DFT-PBE run on Ge3Si3N8 [R-3m], +1% biaxial strain in the (0001) plane finished: strain component in the direction normal to (0001) = -0.277 %
PBE+D3(BJ) run on LiNbNCl [P-6m2], under biaxial strain of +1.6% in the (0001) plane finished: strain component in the direction normal to (0001) = -0.329 %
DFT-PBE run on In₆PAs₃Sb₂ [P3m1], under biaxial strain of -3.6% in the (0001) plane finished: strain component in the direction normal to (0001) = 2.121 %
DFT-PBE run on wurtzite ZnSe, under biaxial strain of +2% in the (0001) plane finished: strain component in the direction normal to (0001) = -1.085 %
DFT-PBEsol run on CrMoN₂ [P3m1], under biaxial strain of -1.5% in the (0001) plane finished: strain component in the direction normal to (0001) = 0.767 %
DFT-PBE run on Mo₂ZrN₃ [P-3m1], under biaxial strain of -1% in the (0001) plane finished: strain component in the direction normal to (0001) = 0.704 %
DFT-r2SCAN run on InGaS3 [R3c], -3% biaxial strain in the (0001) plane finished: strain component in the direction normal to (0001) = 2.234 %
DFT-PBE run on HfSiO₄ [R-3m], under biaxial strain of +1.5% in the (0001) plane finished: strain component in the direction normal to (0001) = -1.756 %
DFT-PBEsol run on InGa₄P₂Sb₃ [R3m], under biaxial strain of +1.5% in the (0001) plane finished: strain component in the direction normal to (0001) = -0.720 %
PBE+D3(BJ) run on TaMoS₂Se₂ [P-6m2], under biaxial strain of +3% in the (0001) plane finished: strain component in the direction normal to (0001) = -0.820 %
DFT-PBE run on BiRuO₃ [R3c], under biaxial strain of +1.6% in the (0001) plane finished: strain component in the direction normal to (0001) = -1.956 %
PBE+D3(BJ) run on Zn₂NCl [P3m1], under biaxial strain of -1% in the (0001) plane finished: strain component in the direction normal to (0001) = 0.488 %
rev-vdW-DF2 run on GeBiSbTe₄ [R3m], under biaxial strain of -2% in the (0001) plane finished: strain component in the direction normal to (0001) = 2.275 %
DFT-PBEsol run on 3R-CaSi2 [R-3m], -1.2% biaxial strain in the (0001) plane finished: strain component in the direction normal to (0001) = 0.486 %
PBE+D3(BJ) run on SnSeTe [P3m1], +1% biaxial strain in the (0001) plane finished: strain component in the direction normal to (0001) = -1.289 %
rev-vdW-DF2 run on MoVSe4 [P-6m2], -1.5% biaxial strain in the (0001) plane finished: strain component in the direction normal to (0001) = 0.627 %
DFT-PBEsol run on Zn₅Se₂Te₃ [R3m], under biaxial strain of -1.2% in the (0001) plane finished: strain component in the direction normal to (0001) = 0.781 %
DFT-PBEsol run on Ti2NBr [P-6m2], -1% biaxial strain in the (0001) plane finished: strain component in the direction normal to (0001) = 0.419 %
DFT-PBEsol run on ScBi₂FeO₆ [R3], under biaxial strain of +1.2% in the (0001) plane finished: strain component in the direction normal to (0001) = -1.008 %
DFT-PBEsol run on CdHgSSe [R3m], under biaxial strain of -2% in the (0001) plane finished: strain component in the direction normal to (0001) = 1.839 %
DFT-PBEsol run on MgZnO₂ [R3m], under biaxial strain of +1.2% in the (0001) plane finished: strain component in the direction normal to (0001) = -0.894 %
DFT-PBEsol run on NaLiNb₂O₆ [R3], under biaxial strain of +3.6% in the (0001) plane finished: strain component in the direction normal to (0001) = -1.690 %
PBE+D3(BJ) run on trigonal SbI₃, under biaxial strain of +1% in the (0001) plane finished: strain component in the direction normal to (0001) = -0.622 %
DFT-PBE run on Hf5CN4 [R-3m], +3% biaxial strain in the (0001) plane finished: strain component in the direction normal to (0001) = -2.089 %